Calculated properties

r2SCAN molecular dynamics predicts that the recoil ejection of Mo from the surface of initially clean Mo(110) surface with H at a coverage of 10.7 × 10¹⁴ cm⁻² (θ = 0° kick along the outward normal to Mo, 8.651 eV, anchored by 10 Mo-Mo and 3 Mo-H bonds, 1.06 Å below the highest atom, 0.84 nm² cell, 0 K, single trajectory) has a Mo restoring force (t = 134.95 fs) of 0.94 eV/Å, a Mo restoring force (t = 176.72 fs) of 0.51 eV/Å and a Mo restoring force (t = 229.45 fs) of 0.22 eV/Å.